Calculated properties

amorphous HfO2 with 6.7 OH per nm², reaction OH* + SiMe3(NHSiMe3) → hmds* + H2O (SiMe3(NHSiMe3) = hexamethyldisilazane), 1.19 nm² cell, gas at 10 Pa
functional: transition-state theory on optB88-vdW//r2SCAN+rVV10
remark: r2SCAN+rVV10 missed its lab check on sticking probabilities; one patch of a glass that a learned potential made; with estimated vibrations
log10 of the rate constant from the adsorbed state in s⁻¹ at 250 °C: 1.2

MoOCp adsorbed on Mo(110)
functional: rev-vdW-DF2
total net Bader charge summed over the adsorbate atoms: -1.49 e
ΔWF on adsorption, 1.12 nm² per adsorbate: -0.88 eV
highest-frequency harmonic mode of the adsorbate: 3112 cm^-1

H/Si(001)-(2×1), H-covered everywhere but the reaction site, reaction GeH4(g) → GeH3* + H* (dissociative adsorption; GeH3 goes to the Ge atom and H to the Si atom) at the two atoms of one dimer (bare Si and bare Ge), 2.36 nm² cell
functional: transition-state theory on RPBE//r2SCAN+rVV10
remark: r2SCAN+rVV10 missed its lab check on barriers
log10 of the rate in s⁻¹ per unoccupied site for gas-phase reactant at 1 Torr crossing the barrier at 400 °C: -0.8
log10 of the rate in s⁻¹ per unoccupied site for gas-phase reactant at 1 Torr crossing the barrier at 600 °C: 0.1
log10 of the rate in s⁻¹ per unoccupied site for gas-phase reactant at 1 Torr crossing the barrier at 800 °C: 0.7
log10 of the rate in s⁻¹ per unoccupied site for gas-phase reactant at 1 Torr crossing the barrier at 1000 °C: 1.2

layer of adsorbed C$_6$H$_6$ on silicon-terminated Mo$_5$Si$_3$ (110), 1.01 nm² cell
functional: optB88-vdW//rev-vdW-DF2
remark: not checked against measurements
mean adsorption energy (per adsorbate, negative for favorable adsorption) at a surface density of 1.0 nm⁻²: -0.60 eV
mean adsorption energy (per adsorbate, negative for favorable adsorption) at a surface density of 2.0 nm⁻²: -0.52 eV
mean adsorption energy (per adsorbate, negative for favorable adsorption) at a surface density of 3.0 nm⁻²: -0.59 eV
mean adsorption energy (per adsorbate, negative for favorable adsorption) at a surface density of 4.0 nm⁻²: -0.60 eV

wurtzite-type AlN with lutetium substituted on 33.3% of the cation sites, stress-free, one quasi-random Al32Lu16N48 cell, lowest unconstrained path found for polarization reversal in 48 formula units
functional: r2SCAN
remark: not checked against measurements
polarisation switching barrier: 48.9 meV per formula unit

gallium zinc oxide (amorphous, 2 Ga per 1 Zn), 13 O atoms (those within 4 Å of the defect) at an O vacancy holding one H (charge +1; as H on metal; the missing O was bonded to 2 Ga and 1 Zn; nearest metals Ga at 1.8 Å, Zn at 2.0 Å, Ga at 2.5 Å, Zn at 3.1 Å and Ga at 3.3 Å)
functional: r2SCAN
remark: not checked against measurements; a learned potential made the glass; without the cell's charged background, about 0.2 eV higher per unit of positive charge
average O 1s XPS binding-energy shift (initial-state approximation, referenced to the same atoms without the defect): 0.06 eV

amorphous HfO$_2$ sandwiched between TaN(001) electrodes, Ta atom (bonded to 6 N at 2.12 to 2.41 Å; 2.0 Å into the electrode from the electrode's outer plane) in a stack
functional: LAK ΔSCF on r2SCAN geometries
remark: atoms' shifts narrowly missed their lab check; one small model of the interface
ΔBE (Ta 4f, Fermi-referenced solid minus vacuum-referenced TaF$_5$ gas): -12.01 eV
Ta 4f core-level shift relative to the mean binding energy inside the electrode: -0.35 eV

the aqueous cleavage of the Si-O bond of Si(OH)2-O in the ring Si(OH)2O(SiH2O)3 (a cluster model of SiO2) by HF with H3O⁺, 3 further explicit waters, etchant at 1 mol/L, its parts already together, associative path
functional: LC-ωPBE-D3(BJ)/SMD//B3LYP-D4
remark: this method missed its lab check; the change with temperature is unreliable
log10 k (Eyring, per bond, k in s⁻¹, 80 °C, 1 M preassociated etchant): 1.6

amorphous InGaZnO4, Ga atom (bonded to 4 O; 3.58 Å from the defect) at interstitial H (charge +1; as a hydroxyl; nearest metals Zn at 2.5 Å, Zn at 2.5 Å, In at 2.6 Å, Zn at 2.7 Å and Ga at 3.1 Å)
functional: LAK on r2SCAN geometries
remark: such values missed their lab check; a learned potential made the glass; includes a lasting rearrangement of the glass
⁷¹Ga NMR quadrupolar coupling parameter C_Q: 16.6 MHz

amorphous SiO$_2$ film surface with an areal OH density of 4.1/nm², reaction O-[C4H12NSi]* + Zr(NMe2)4 → O-Zr(NMe2)3* + [C4H12NSi]NMe2 (Zr(NMe2)4 = tetrakis(dimethylamido)zirconium) at a full inhibitor layer of bis(dimethylamino)dimethylsilane (bound by SiMe2(NMe2)2 + H* → SiC4H12N* + C2H7N; 2.1 per nm²), less one molecule per cell,, 1.45 nm² cell
functional: optB88-vdW//r2SCAN+rVV10
remark: not checked against measurements; one patch of a glass that a learned potential made; the reference layer relaxed to a lower form; the slab has a lower form
ΔE‡ relative to the separated reactants: 0.29 eV
activation barrier from the adsorbed state: 1.43 eV
ΔE, separated reactants → adsorbed products: -1.21 eV
ΔE, separated reactants → separated products: -0.44 eV

SiCl2CH3(a) → SiClCH3(a) + Cl(a) on the Si-terminated (111) face of NiSi2
functional: r2SCAN+rVV10//rev-vdW-DF2
remark: not checked against measurements
ΔE$_{rxn}$ (species adsorbed separately): 0.20 eV

AlH$_2$(C5H7O2) at the Al/Ni-terminated NiAl (110) surface, acac: acetylacetonate
functional: r2SCAN+rVV10//rev-vdW-DF2
remark: the same calculation in rev-vdW-DF2 missed its lab check
surface binding energy of the adsorbate, E$_b$ (negative if bound): -2.39 eV
E$_f$ (vs. Al(s), CH$_4$(g), H$_2$O(g), H$_2$(g)): 2.53 eV

RuAl in Pm-3m, Mg on Al's site at the top of the slip by [001] on (110)
functional: RPBE on r2SCAN geometries
remark: not checked against measurements; the straight path's top, though a path that relaxes sideways is lower
E$_{seg}$ at the site nearest the fault plane, negative for binding: -0.151 eV
E$_{seg}$ at the most stable site near the fault, negative for binding: -0.164 eV

adsorbed CH$_2$OH on the Al-terminated γ-TiAl(110) surface
functional: optB88-vdW//rev-vdW-DF2
remark: the same calculation in rev-vdW-DF2 missed its lab check
formation energy relative to CH$_4$(g), H$_2$O(g) and H$_2$(g): 0.99 eV

bare Ru(0001) surface, C atom (in C2H5; bonded to 2 H and C, and to 3 Ru of the surface) of reacted GaEt3 (split into C2H5Ga (on Ru) and 2 × C2H5 (on Ru)), coverage 0.99 per nm²
functional: PBEsol ΔSCF on r2SCAN+rVV10 geometries
remark: not checked against measurements; other products may be lower
core-level C 1s binding-energy shift (relative to C bonded to 2 H, C and Ga in gaseous GaEt3, after adding the adsorbate-free surface's work function): 0.17 eV

reaction Ir(C$_2$H$_5$)F$_5$* + H* → IrF$_5$* + C$_2$H$_6$* on the Al/Ir-terminated IrAl(110) surface
functional: r2SCAN+rVV10//rev-vdW-DF2
remark: the same calculation in rev-vdW-DF2 missed its lab check; only an estimate, as no saddle converged
activation energy E$_a$ (reference: reactants adsorbed separately): 1.40 eV

wurtzite-type ZnO with magnesium substituted on 33.3% of the cation sites, (0001) film at -2% biaxial strain, one quasi-random Zn32Mg16O48 cell
functional: r2SCAN+rVV10
effective coordination number of Zn: 4.0
average bond length of Zn: 1.958 angstrom
effective coordination number of Mg: 4.0
average bond length of Mg: 1.946 angstrom
effective coordination number of O: 4.0
average bond length of O: 1.954 angstrom

a-In–Ga–Zn–O with cation ratio In:Ga:Zn = 2:2:1, O atom (bonded to 1 In and 2 Ga at 1.83 to 2.12 Å), defect-free, quenched sample 4
functional: r2SCAN
remark: such values missed their lab check; a learned potential made the glass
¹⁷O quadrupole coupling C_Q (eQV_zz/h): 4.85 MHz
asymmetry η$_Q$ of the quadrupole coupling tensor: 0.88

gas-phase reaction Hf(MeCp)Cl3 → Hf(MeCp)Cl2 + Cl
functional: a collision-limit estimate on r2SCAN-D4//PBE0-D3(BJ)
remark: not checked against measurements
upper bound on log10(k∞/s⁻¹) at 200 °C: -36.6
upper bound on log10(k∞/s⁻¹) at 300 °C: -27.2
upper bound on log10(k∞/s⁻¹) at 400 °C: -20.7

aqueous oxidation of the Si-Si bond of Si(OH)3-SiH3 (a cluster model of silicon) by H2O2 with F⁻, 3 further explicit waters, etchant at 1 mol/L, its parts already together, an alternative to the lowest path found, multistep oxidation
functional: LC-ωPBE-D3(BJ)/SMD//B3LYP-D4
remark: this method missed its lab check
Gibbs energy of activation at 25 °C taken as the largest increase from the reactants or any preceding minimum: 104.8 kJ mol⁻¹

a free-standing (001) film of 6 cation layers cut from β (C2/m) Ga2O3, indexed on a 12.2 × 3.0 × 5.8 Å cell, at -2% biaxial strain, bare
functional: r2SCAN+rVV10
remark: not checked against measurements
average bond length of 2-fold coordinated surface O: 1.82 angstrom
Bader partial charge averaged over surface oxygen atoms bridging 2 cations: -1.19 e
average bond length of 3-fold coordinated surface O: 1.92 angstrom
Bader partial charge averaged over surface oxygen atoms bridging 3 cations: -1.28 e

the gas-phase reaction V(NtBu)(NH2)3 → V(NtBu)(NH2)2 + NH2
functional: PBE0-D3(BJ)
r(V-N), leaving ligand, reactant geometry: 1.852 angstrom
total Wiberg-Mayer bond order to the leaving ligand: 0.99
relaxed force constant of the bond that breaks: 321 N/m
total Bader charge of the departing ligand in the reactant complex: -0.49 e
non-ZPE-corrected dissociation energy to fragments in their unrelaxed geometries: 358 kJ mol⁻¹

N_O in amorphous In-Ga-Zn-O (In:Ga:Zn = 4:1:1), at an O site originally bonded to In at 2.07 Å, In at 2.10 Å, In at 2.23 Å, Fermi level at the conduction band minimum, against ½N2 and ½O2
functional: r2SCAN
remark: a learned potential made the glass; not checked against measurements, and a related check on crystals missed; one site in one model
formation energy in charge state +1: 4.59 eV
formation energy in charge state -1: 4.61 eV

tetragonal (P42/nmc) phase of ZrO$_2$ doped with Nd on 6.25% of cation sites, with 1.56% of the O sites vacant for charge compensation, clamped to the polar phase's (111) plane at 0% biaxial strain, in its own lowest orientation, one quasi-random Zr30Nd2O63 cell
functional: r2SCAN+rVV10
remark: the tetragonal cell is distorted, and is tetragonal only on average
cell volume divided by the number of cation sites: 34.19 Å^3
mean biaxial stress (tension positive): 0.3 GPa